Q: What does r2SCAN ΔSCF on r2SCAN+rVV10 geometries give for a surface Al atom (bonded to 5 O, and to O of the adsorbate; 1.6 Å below the adsorbate-free surface's top heavy atom) beside intact adsorbed acetylacetone (enol) on (1-102) face of alpha-phase Al2O3, hydroxylated to 4.1 terminally bound and 4.1 bridge-bonded OH per nm² (coverage 0.82 per nm²) (remark: its calibration, in a metal, may not carry over; at best metastable, as a reacted form is lower)?
A: The Al 2p3/2 binding energy (referenced to the vacuum level of the adsorbate-free surface, calibrated to one measured line) is 79.07 eV.